Computed values

With PBEsol ΔSCF on r²SCAN+rVV10 geometries, we obtain for a surface Hf atom (bonded to 3 O and 4 F, and to N of the adsorbate; 2.2 Å below the adsorbate-free surface's top heavy atom) beside intact adsorbed N2H4 on fluorinated monoclinic HfO2(-111), with 18.3 F per nm² (coverage 0.76 per nm²) (remark: its lab check passed, but had no case like this; the surface is metastable, as it has a lower form; its calibration, in a metal, may not carry over; a bond of the surface opens; less sure for a transition metal in a compound) a BE(Hf 4f7/2) relative to E_vac of the surface prior to adsorption (single-line experimental calibration) of 24.13 eV.

With r²SCAN+rVV10, we obtain for pyridine adsorbed on bare rutile GeO2(110) (coverage 0.93 per nm², intact) a shortest N-Ge bond length between adsorbate and surface of 2.08 Å and a largest change in d(C–N) from the free to the adsorbed molecule of 0.011 Å.

Calculations on a Zn atom (neighbours O at 1.87, 1.93 and 2.15 Å; H at 1.76 Å; nearest metal Zn at 2.58 Å; 1.76 Å from the defect) at an O vacancy holding one H (charge -1; as H on metal; the missing O was bonded to 4 Zn; nearest metals Zn at 1.9 Å, Zn at 1.9 Å, Zn at 2.0 Å, Zn at 2.5 Å and In at 3.0 Å) in amorphous indium zinc oxide with an atomic In:Zn ratio of 1:5 with r2SCAN (remark: such values missed their lab check; a learned potential made the glass; it may ionize in a larger cell; metals trap two of the electrons, and in HSE06 such forms are almost never as stable as charge +1) yield a ⁶⁷Zn quadrupolar coupling constant C_Q of -27.3 MHz and an EFG asymmetry parameter η of 0.78.

Calculations on gaseous LaCl(NEt2) (name: chloro(diethylamido)lanthanum) with ωB97M-V//ωB97X-D3(BJ) (remark: not checked against measurements) yield an adiabatic ionization energy (rearranged cation) of 4.92 eV.

Calculations on a C atom (bonded to 3 H and C; one of 3 alike) of intact adsorbed AsH2(tBu) on clean Cu(111) (adsorbate coverage of 1.14 per nm²) with r²SCAN ΔSCF on r²SCAN+rVV10 geometries (remark: its lab check passed, but had no case like this; the hole is probably overscreened in this small cell) yield a C 1s core-level binding energy relative to EF (calibrated against one experimental peak) of 284.90 eV.

With r²SCAN+rVV10, we obtain for a shorted capacitor of wurtzite Al0.67Sc0.33N (0001) between Mo(110) electrodes (8 cation planes thick, ordered alloy with zigzag chains of the rarer cation, bcc Mo strained to fit the film, single domain, with 1/3 F added for each outermost cation at its top interface, polarized away from the top interface, planes counted from the interface that the polarization points away from) (remark: not checked against measurements; an interface reacted) a polar cation–anion offset (out of plane, cation plane no. 7) of 0.51 Å and a polar cation–anion offset (out of plane, cation plane no. 8) of 0.54 Å.

Calculations on an O vacancy with added H near the interface of amorphous Al2O3 on amorphous SiO2 (5.2 Å into the amorphous Al2O3 from interface 1) with TASK (remark: one site in one model; the passivant doesn't stay bonded at the defect; includes a wider rearrangement of the stack; its depth differs with its charge; the same calculation in HSE06 missed its lab check) yield a defect level (+3/+1) above EV of a-Al2O3 of 2.70 eV.

Calculations on a pair made of nitrogen at the oxygen position and yttrium at the zirconium position in ordered Hf0.5Zr0.5O2 (Pc, monoclinic) (polar orthorhombic phase, Hf and Zr in alternate (001) planes, charge 0, on the O site with 2 Hf at 2.04 to 2.13 Å and 1 Zr at 2.17 Å, atom: Y with 7 O at 2.16 to 2.99 Å and 1 N at 2.41 Å, part of the defect) with HSE06 ΔSCF on r²SCAN geometries (remark: such values missed their lab check, which had only other elements) yield an Y 3d core-level binding energy shift relative to substitutional Y on the Hf site in charge state -1 of 0.18 eV.

Calculations on an O atom (bonded to 2 In and 2 Zn; 3.84 Å from the defect) at an O vacancy holding one H (charge +1; as H on metal; the missing O was bonded to 3 In and 1 Zn; nearest metals In at 2.0 Å, In at 2.3 Å, Zn at 2.6 Å, In at 2.7 Å and In at 3.6 Å) in amorphous indium zinc oxide with an atomic In:Zn ratio of 1:3 with LAK on r²SCAN geometries (remark: such values missed their lab check; a learned potential made the glass) yield a C_Q(¹⁷O) of 1.66 MHz.

With r2SCAN, we obtain for V_Al near the interface of coherently strained Al0.5Ga0.5N on GaN(0001) (3.5 Å into the Al0.5Ga0.5N from interface 2, the N face, (000-1), of GaN against Al0.5Ga0.5N, at a site bonded to 4 N, Fermi level at the VBM of GaN, against fcc Al) (remark: one site in one model; not checked against measurements) a formation energy, charge state 0 of 9.35 eV, a formation energy, charge state -1 of 10.14 eV, a formation energy, charge state -2 of 11.36 eV and a formation energy, charge state -3 of 12.96 eV.

With TASK on r²SCAN geometries, we obtain for gallium-doped InAs (F-43m) with a dopant concentration of 2.8×10²⁰ atoms/cm³ (1.56% of the indium replaced) (without spin-orbit coupling, r2SCAN+rVV10 cell size and shape kept as before doping, periodically spaced neutral dopants) (remark: not checked against measurements) a conduction band velocity normalized to the undoped band's at the level one electron per dopant would reach (corrected for the dopant array's band folding) of 1, a spectral weight of the unfolded conduction band at the level corresponding to one electron per dopant of 99 %, a Ga character of the conduction band at the Fermi level corresponding to one electron per dopant of 1.9 % and a replaced-atom character of the undoped conduction band at the energy corresponding to a filling of one electron per dopant of 0.9 %.

With HSE06, we obtain for substitutional carbon (C_O) with additional hydrogen near the a-HfO2/a-InGaZnO4 heterointerface (a-InGaZnO4 side of interface 1, d = 6.7 Å) (remark: one site in one model; a metastable level; the passivant doesn't stay bonded at the defect; includes a wider rearrangement of the stack; an unsure charge correction; its depth differs with its charge; this method missed its lab check) a defect level (+4/+3) above EV of a-InGaZnO4 of 1.23 eV.

Calculations on Zn dissolved in Ti (P63/mmc, hexagonal) with optB86b-vdW on r²SCAN geometries (remark: the same calculation in r2SCAN missed its lab check) yield an equilibrium activation energy for diffusion by the interstitial mechanism, relative to its most stable site of 2.69 eV.

Calculations on Au migration by the vacancy mechanism in Pd2Si (P-62m) (on Pd's site, paired with a vacancy of Pd) with r2SCAN yield a Bader charge on Au at the saddle point of -0.68 e, an Au magnetic moment at the saddle point of 0 Bohr magnetons, a defect relaxation volume in the saddle-point configuration of 1.1 Å3, a minimum Au-Si distance at the transition state of 2.47 Å and a minimum Au-Pd distance at the transition state of 2.77 Å.

Calculations on the reaction Y-O-H* + TiCl4 → Y-O-TiCl3* + HCl (next cycle's ligand exchange; following O-H* + YCp3 → O-Y(C5H5)2* + CpH and then O-Y(C5H5)2* + H2O → O-Y(C5H5)(OH)* + CpH and then O-Y(C5H5)(OH)* + H2O → O-Y(OH)2* + CpH; the grafted Y is bonded to three O and one OH of the surface) on OH-terminated α-cristobalite SiO2(101) with 4.9 OH nm⁻² as single silanols (calculated in a cell of 1.63 square nanometers) with rev-vdW-DF2//r²SCAN+rVV10 (remark: r2SCAN+rVV10 missed its lab check on barriers; a surface group had already gained or lost an atom, unlike in the equation; the starting fragment isn't quite the equation's) yield a forward barrier from the adsorbed state of 0.74 eV, a TS energy relative to isolated reactants of -1.04 eV, a reverse activation energy relative to the adsorbed products of 0.26 eV and an overall Ea (max. rise from any state to a later state, incl. desorption) of 0.90 eV.

With optB88-vdW//rev-vdW-DF2, we obtain for the reaction Ru(cymene)(chd)(g) + 43/3 O3(g) → Ru(s) + 16 CO2(g) + 11 H2O(g) (chd: 1,3-cyclohexadiene, cymene: p-cymene) (remark: this method missed its lab check, putting depositions too far uphill) an E_elec(products) − E_elec(reactants) of -107.98 eV, a free energy change of the reaction at 200 °C, 1 bar of each gas of -115.36 eV, a free energy change of the reaction at 300 °C, 1 bar of each gas of -117.01 eV and a free energy change of the reaction at 400 °C, 1 bar of each gas of -118.64 eV.